DFT results

RPBE on r2SCAN geometries predicts that Si on Cu's site in amorphous Cu50Ta50 (mean over sites) (remark: not checked against measurements; a learned potential made the glass; only 2 sites gave a value) has an energy of substitution with Si and Cu chemical potentials taken from the bulk elements of -1.06 eV.
r2SCAN+rVV10 predicts that isolated Fe atom on substrate-free 1T-TiS2 single layer with a cross-layer S vacancy pair on nearest-neighbour top and bottom sites (remark: not checked against measurements; the empty opening is metastable) has a permeation barrier across the sheet, referenced to the lowest-energy site of 1.55 eV.
r2SCAN+rVV10 gives methoxytrimethylsilane adsorbed on amorphous HfO2 with 6.7 OH per nm² (1.19 nm² cell) (remark: one patch of a glass that a learned potential made) a Δμz of the cell on adsorption, with z along the outward normal and positive meaning positive end outward of 0.24 e Å, a ΔZPE for adsorption of 0.06 eV and an entropy of adsorption in the harmonic approximation at 250 °C and 1 bar of -204 J/(mol K).
HSE06 (partly with r2SCAN force constants) + T-matrix and Boltzmann transport predicts that a Sn substitutional on As in cubic boron monoarsenide (q = -1, n_def = 1 × 10²⁰ cm⁻³, no scattering by free carriers) (remark: the same calculation in r2SCAN missed its lab check on dopants that give free carriers) has a lattice thermal conductivity at 300 K with defect scattering from the mass difference only of 249 W m-1 K-1 and a phonon thermal conductivity at 300 K with defect-induced force-constant changes but no mass difference of 473 W m-1 K-1.
B2GP-PLYP-D3(BJ)//ωB97X-D3(BJ) gives the gas-phase dissociative electron attachment e⁻ + MgClBr → MgCl + Br⁻ (remark: not checked against measurements) a thermodynamic energy threshold E_thr at 0 K of 0.82 eV.
r2SCAN+rVV10 gives the reaction Zr-O + H2 → Zr-H + H-O of one molecule with one Zr-O bond in vitreous ZrO2 (reactant state with the molecule at the site, one scissile bond of 2.01 Å picked for a low-energy TS, attacked Zr centre bearing 7 O, departing O bearing 2 Zr at 150° to the scissile bond) (remark: a learned potential made the glass) a net Bader charge of the zirconium atom under attack of 2.67 e, a q_Bader(leaving O) of -1.23 e, a Bader effective charge of the attacking H atom from the molecule of -0.03 e and a partial charge (Bader) on the transferred H of 0.00 e.
r2SCAN + a Boltzmann size-effect model gives Heusler Cu2ZrAl [#225] (monocrystalline with (110) top facet, current flow in the plane of that facet and normal to [1-10], zero surface specularity) (remark: not checked against measurements; its bulk resistivity comes from a calculation that missed its lab check) a resistivity of a 5 nm wide square wire at 295 K of 32.9 μΩ cm, a resistivity of a 10 nm wide square wire at 295 K of 25.2 μΩ cm and a resistivity of a 20 nm wide square wire at 295 K of 21.1 μΩ cm.
HSE06 hybrid DFT gives YRh3B2 [#191] (r²SCAN geometry) a Fermi velocity averaged over the Fermi surface of 6.84 ×10⁵ m/s.
optB88-vdW//rev-vdW-DF2 gives the reaction acac* + H2O* → Hacac* + OH* on Ir(211) (Hacac: acetylacetone (enol), acac: acetylacetonate) (remark: not checked against measurements) an energy of reaction with all species adsorbed separately of -0.14 eV.
HSE06 hybrid DFT gives an Ag substitutional on Ga in InGaZnO4 (indium gallium zinc oxide) [#10] (ordered cations, spin moment of 1 μB in the +1 charge state and 0 μB in the 0 charge state) (remark: such barriers missed their lab check, and real ones can be far lower) a classical hole-capture energy barrier from the crossing of the configuration-coordinate curves, initial charge 0 of 0.08 eV.
ωB97X-D3(BJ) predicts that gaseous SbF5⁻ (doublet, anion of: antimony pentafluoride) has a Sb Hirshfeld charge of 0.56 e, a least positive Hirshfeld charge at a single F center of -0.32 e, a most positive Hirshfeld charge on a single F atom of -0.28 e, a Hirshfeld spin on Sb of 0.52, a lowest Hirshfeld spin population on a single F atom of 0.00 and a highest Hirshfeld spin population among the fluorine atoms of 0.12.
r2SCAN+rVV10 predicts that Mo_ad on free-standing ML 2H-MoS2 at 2% tensile biaxial strain (remark: the same atoms are lower as another defect; not checked against measurements) has a zero-charge defect formation energy, bcc molybdenum metal reservoir of 4.55 eV, a formation energy at q = 0 under molybdenum-rich conditions of 4.55 eV and a formation energy at q = 0 under sulfur-rich conditions of 7.29 eV.
r2SCAN meta-GGA predicts that an O atom (bonded to 4 In at 2.09 to 2.23 Å) in amorphous In2O3 (defect-free, quenched sample 4) (remark: such values missed their lab check; a learned potential made the glass; the sign means little, as η is near 1) has a ¹⁷O QCC (C_Q) of 0.89 MHz and an electric-field-gradient (EFG) asymmetry η of 0.90.
transition-state theory on optB88-vdW//r2SCAN+rVV10 predicts that bis(ethylcyclopentadienyl)ruthenium adsorbed on a full inhibitor layer of aniline (bound by aniline → C6H6N* + ½ H2; 2.6 per nm²) on pristine Mo(110) (1.54 nm² surface unit cell, gas-phase pressure of 10 Pa) (remark: not checked against measurements; with estimated vibrations) has a log10(θ) at adsorption-desorption equilibrium for the intact molecule, 250 °C, reactions ignored of -6.6.
a collision-limit estimate on ωB97M-V//PBE0-D3(BJ) gives the gas-phase reaction MoCpH(CO)3 → MoH(CO)3 + Cp (remark: not checked against measurements) a log10 k∞ (s⁻¹), upper bound, 200 °C of -33.7, a log10 k∞ (s⁻¹), upper bound, 300 °C of -24.2 and a log10 k∞ (s⁻¹), upper bound, 400 °C of -17.5.
r2SCAN meta-GGA predicts that ZrO2:(Ca,Ta) in the polar Pca2₁ phase, on 3.12% and 6.25% of cation sites respectively (relaxed lattice parameters and positions (zero stress), one Zr29Ta2CaO64 SQS, no configurational averaging) (remark: not checked against measurements) has an average ion-clamped dielectric constant ε∞ of 5.04.